DFT results

* amorphous InGaZnO_x (In/Ga/Zn molar ratio 3/2/1), Ga atom (bonded to 4 O; 3.25 Å from the defect) at interstitial H (charge -1; as H on metal; nearest metals In at 1.7 Å, Zn at 2.8 Å, In at 3.1 Å, Ga at 3.2 Å and Ga at 3.2 Å): r²SCAN (remark: not checked against measurements; a learned potential made the glass; usually not the lowest form at this charge; without the cell's charged background, about 0.2 eV higher per unit of positive charge; with the core hole its sign may differ) initial-state ΔBE(Ga 1s) vs. the Ga mean in the defect-free film -0.36 eV, change in the atom's initial-state Ga 1s binding energy on introducing the defect -0.20 eV
* amorphous InGaZnO4, O atom (bonded to 1 In and 2 Ga at 1.81 to 2.06 Å), defect-free, quenched sample 4: LAK on r²SCAN geometries (remark: such values missed their lab check; a learned potential made the glass) C_Q (e²qQ/h) of ¹⁷O 4.81 MHz
* amorphous Al2O3 film surface with an areal OH density of 7.2/nm², reaction [C8H17S]* + MoO2Cl2 → Cl* + [C8H17S]MoO2Cl at a full inhibitor layer of 1-octanethiol (bound by OctSH + OH* → C8H17S* + H2O; 4.5 per nm²), less one molecule per cell,, 1.11 nm² cell, gas at 10 Pa: transition-state theory on optB88-vdW//r²SCAN+rVV10 (remark: not checked against measurements; from a constrained structure, not a true saddle; one patch of a glass that a learned potential made; the slab has a lower form; the true top may be higher; with estimated vibrations) Arrhenius activation energy of the reaction from the adsorbed state at 400 °C 0.47 eV, log10 of the rate constant from the adsorbed state in s⁻¹ at 400 °C 9.7, log10(k_−1/s⁻¹) for the reverse step at 400 °C 10.0, log10 of the fraction of impinging molecules that react at 400 °C -5.0
* (100) germanium with a 2×1 dimer reconstruction and every dimer atom singly H-terminated, etch step (*Ge)2(*GeH)GeH + H2O(g) → (*Ge)2GeH(OH) + *GeH2 (H2O breaking the Ge-Ge dimer bond), 1.28 nm² cell: transition-state theory on r²SCAN+rVV10 (remark: this method missed its lab check on barriers) log10 of the reaction rate per free site in s⁻¹ from the gas phase at 1 Torr and 25 °C -16.2, log10 of the reaction rate per free site in s⁻¹ from the gas phase at 1 Torr and 250 °C -7.8, log10 of the reaction rate per free site in s⁻¹ from the gas phase at 1 Torr and 600 °C -3.3, log₁₀ of the surface reaction rate constant k (s⁻¹) from the adsorbed state at 25 °C -9.7, log₁₀ of the surface reaction rate constant k (s⁻¹) from the adsorbed state at 250 °C -0.4
* pristine anatase TiO2(101), etch step HBr(g) → Br (on 1 Ti) + H (on 1 O) (HBr splitting its H-Br bond, starting over Ti and O), 1.16 nm² cell: rev-vdW-DF2//r²SCAN+rVV10 (remark: not checked against measurements) ΔE_ads before reaction (negative if bound) -0.35 eV, reaction energy referenced to the separated reactants -0.94 eV
* bare W(110), reaction Hf(MeCp)2Me(OMe) → C14H19HfO* + H* (by C-H scission; Hf(MeCp)2Me(OMe) = methoxo(methyl)bis(methylcyclopentadienyl)hafnium) at a full inhibitor layer of butanal (bound by butanal → C4H7O* + ½ H2; 4.0 per nm²), 1.48 nm² cell: r²SCAN+rVV10 (remark: not checked against measurements; a product has no bond to the surface, and might desorb) adsorbed-product state energy with respect to the isolated reactants 0.25 eV
* 4H-SiC (space group P63mc), Os on Si's site, on the quasi-cubic site of Si, net spin 2 μB at charge +2 and 1 μB at charge +1: DD-r²SCAN (remark: such barriers missed their lab check, and real ones can be far lower) classical hole trapping barrier from configuration-coordinate potential energy curves, defect charge +1 before capture 0.06 eV, Marcus barrier for hole capture in charge state +1 0.06 eV
* dipolar dissociation (DD) channel e⁻ + MgClBr → Cl⁻ + [MgBr]⁺ + e⁻ (gas phase): PBE0-D3(BJ)//ωB97X-D3(BJ) (remark: not checked against measurements) thermodynamic threshold energy at 0 K 8.77 eV
* gas-phase reaction Cu(allyl)2 → Cu(allyl) + allyl: a collision-limit estimate on r²SCAN-D4//PBE0-D3(BJ) (remark: not checked against measurements) log10(k∞,max/s⁻¹) at 200 °C -0.6, log10(k∞,max/s⁻¹) at 300 °C 2.7, log10(k∞,max/s⁻¹) at 400 °C 5.1
* He + Cu system (two neutral atoms in free space), lowest electronic state found, classical scattering by the repulsive part of the potential, by centre-of-mass energy: scalar-relativistic r²SCAN (remark: not checked against measurements) σm at 100 eV 1.15 Å², σm at 300 eV 0.558 Å², σm at 1000 eV 0.225 Å², σm at 3000 eV 0.0811 Å²
* Σ = 57 (774)/[1-10] symmetrical tilt boundary in BCC tantalum: PBEsol (remark: the same calculation in r2SCAN missed its lab check) grain boundary energy per unit area 1.510 J/m²
* rutile-phase TiO2 with 1 substitutional Zr on the Ti sublattice per 8-formula-unit supercell, (101) film clamped to the lattice of MoO2, space group P1, the ideal rutile cell's axes: LDA (remark: not checked against measurements; for one orientation of the dopants; the cell is polar, so this may be a frozen ferroelectric's response; undoped rutile TiO2 comes out much too soft; includes local shifts around the defects) ionic contribution to the polarization based on formal charges 6.8 μC/cm²
* gas-phase dissociative ionization e⁻ + HNEt2 → CH3CHNHCH2CH3 + H⁺ + 2 e⁻, parent molecule: diethylamine: ωB97M-V//ωB97X-D3(BJ) thermodynamic threshold energy at 0 K 17.29 eV
* monoclinic hafnia (space group P2_1/c), substitutional Te on the O site, on the O site with 3 Hf neighbours at a mean 2.08 Å, net spin 1 μB at charge +3 and 0 μB at charge +2, in a metastable form at charge +3: r²SCAN (remark: it has rearranged away from the named sites; one charge is never the lowest (negative U); the host also self-traps holes; such energies were too low in their lab check) vertical optical emission energy, defect to valence band, charge +2 before capture 0.31 eV, vertical photoionization energy for hole emission from charge state +3 2.11 eV
* bare Cu(111), AlCl3 adsorbed on a full inhibitor layer of butanethiol (bound by BuSH → C4H9S* + ½ H2; 6.1 per nm²), 1.48 nm² cell, gas at 10 Pa: transition-state theory on rev-vdW-DF2//r²SCAN+rVV10 (remark: not checked against measurements; with estimated vibrations) log10 of the equilibrium site occupancy (fraction of sites) by the intact molecule at 250 °C, neglecting reactions -9.2
* gas-phase abstraction Ru(acac)2(CO)2 + H → Ru(CH3C(O)CHC(CH2)O)(acac)(CO)2 + H2, acac: acetylacetonate: ωB97X-D3(BJ) Hirshfeld charge of Ru in the first product 0.45 e, d(H–H) of the new bond in the second product 0.76 Å, MBO(H–H) for the new bond in product 2 1.00
* reaction SiHCl3(g) + e⁻ → SiCl3⁺(g) + H(g) + 2e⁻: PBE0-D3(BJ)//ωB97X-D3(BJ) (remark: not checked against measurements) thermodynamic threshold energy at 0 K 11.64 eV
* LiSr2Ge3 (space group Pnnm), axes c < a < b: r²SCAN cell parameter a 11.101 Å, lattice parameter b 11.851 Å, c-axis lattice parameter 4.617 Å
* monoclinic (P21/c) ZrO2 with Ga on 3.12% of the cation sites, Sc on 3.12% of the cation sites and compensating vacancies on 1.56% of the O sites, stress-free, one quasi-random Zr30GaScO63 cell: r²SCAN εr^S (static, mean) 20.2, smallest eigenvalue of the static εr tensor at zero strain change 17.2, intermediate principal clamped static permittivity ε^S 21.2, highest principal static k value at fixed strain 22.3
* the reaction SiIN(C(CH3)(NCH(CH3)2))(CH(CH3)2)* → SiN(C(CH3)(NCH(CH3)2))(CH(CH3)2)* + I* on Si-terminated CoSi2(111): harmonic transition-state theory on optB88-vdW//rev-vdW-DF2 (remark: the same calculation in rev-vdW-DF2 missed its lab check on barriers) log10 of the rate constant of the forward reaction in s⁻¹ at 200 °C 5.1, log10 of the rate constant of the forward reaction in s⁻¹ at 300 °C 6.5, log10 of the rate constant of the forward reaction in s⁻¹ at 400 °C 7.5, common logarithm of the rate constant of the back reaction in s⁻¹ per site, at 300 °C and unit coverages 2.7
* unimolecular decomposition of CrO2Cl2(g) to CrOCl2(g) and O(g): r²SCAN-D4//ωB97X-D3(BJ) (remark: not checked against measurements; the double hybrid and the other functionals disagree) ΔE_diss(0 K) 4.68 eV
* bare Ru(0001), reaction Ru(PhEt)(Et-chd) → Ru(PhEt)* + Et-chd* (Ru(PhEt)(Et-chd) = (1-ethyl-1,4-cyclohexadiene)(ethylbenzene)ruthenium) at a full inhibitor layer of ethanol (bound by EtOH → C2H5O* + ½ H2; 5.7 per nm²), less one molecule per cell,, 1.57 nm² cell: rev-vdW-DF2//r²SCAN+rVV10 (remark: not checked against measurements; the inhibitors move aside, over an unknown barrier; the top may be a constrained point on the way into the layer) ΔETS (vs. separated reactants) 1.44 eV, ΔE‡ shift of the TS level by the inhibitor (inhibited − uninhibited, best site on each) 3.10 eV
* reaction Ni(Cp)* → Ni* + (Cp)* on Ni-terminated δ-Ni2Si(100) (axes b < a < c): rev-vdW-DF2 (remark: this method puts whole depositions too far uphill) ΔEr (each adsorbed species calculated separately) 0.34 eV
* (101)-oriented α-cristobalite SiO2 with 4.9 single surface silanol groups per square nanometer, etch step (*NH)SiF3 + HF(g) + H2O(g) → *NH2 + H2O(g) + SiF4(g) (HF breaking the last Si-N back bond, with H2O as the proton's relay), 1.63 nm² cell: HSE06-D3(BJ)//r²SCAN+rVV10 computed band gap of the thin slab before the reaction step, including surface states 7.10 eV, E_HOMO − E_vac of the slab before reaction -8.65 eV, energy of the lowest unoccupied state of the initial slab, referenced to vacuum -1.55 eV, computed electronic band gap of the thin slab model at the end of the step, including surface states, with any evolved gas removed 6.97 eV, top of the slab's occupied states relative to vacuum at the end of the step, with any evolved gas removed -8.26 eV, lowest unoccupied energy level of the slab relative to vacuum after the reaction step and removal of any gaseous product -1.29 eV
* unimolecular gas-phase decomposition of Rh(OH)3 to Rh(OH)2 + OH: B2GP-PLYP-D3(BJ)//ωB97X-D3(BJ) (remark: not checked against measurements) ΔE_diss(0 K) 2.87 eV
* sulfur incorporated substitutionally at one site in the highest atomic plane of the stepped iridium (211) surface, S relaxes off the site: RPBE on rescaled rev-vdW-DF2 geometries (remark: the same calculation in rev-vdW-DF2 missed its lab check on pure metals) ΔE for host + H2S(g) → host with S replacing one Ir + H2(g) + Ir(s) -1.21 eV, energy of segregation from the corresponding site 4.6 Å deep to this site (negative if favorable) -4.14 eV
* bare β-Si3N4(10-10), etch step CHF3(g) → CHF2 (on 1 N) + F (on 1 Si), with the surface's N-Si parted (CHF3 breaking its C-F bond), 1.32 nm² cell: rev-vdW-DF2//r²SCAN+rVV10 (remark: not checked against measurements) ΔE_ads prior to reaction (< 0 when bound) -0.48 eV, ΔE_rxn from isolated reactants to product -4.42 eV
* gas-phase dissociative ionization e⁻ + Ir(acac)(C2H4) → Ir(C2H4)⁺ + acac + 2 e⁻, acac: acetylacetonato: ωB97M-V//ωB97X-D3(BJ) (remark: not checked against measurements) thermodynamic threshold energy at 0 K 11.11 eV
* rutile TiO2, (100) film strained 50% of the way to the lattice of WO2, space group C2, the ideal rutile cell's axes: PBEsol (remark: the same calculation in PBEsol on the r2SCAN+rVV10 structure missed its lab check) ε∞ along a 6.86, ε∞ along b 7.10, high-frequency dielectric constant along c 8.72
* the gas-phase dissociation SiCl2(PH3)⁺ → SiCl2⁺ + PH3: ωB97M-V//ωB97X-D3(BJ) (remark: not checked against measurements) dissociation energy at 0 K 1.94 eV
* layered hexagonal GaN doped with 25 cat% Sc, held flat, clamped to the wurtzite phase's (0001) plane at -1% biaxial strain, one quasi-random Ga36Sc12N48 cell: PBEsol (remark: not checked against measurements) energy relative to the wurtzite film 420.7 meV per formula unit
* amorphous Al2SiO5, reaction Si-O + H2O → Si-OH + H-O of one molecule with one Si-O bond, at one 1.57 Å bond picked for a low transition state, with the attacked Si bonded to 4 O, and the leaving O to 1 Si and 1 Al at an angle of 147° to the bond: r²SCAN+rVV10 (remark: a learned potential made the glass; other bonds change too) zero-point contribution to the precursor-state energy (referenced to the gas-phase molecule and pristine glass) 0.13 eV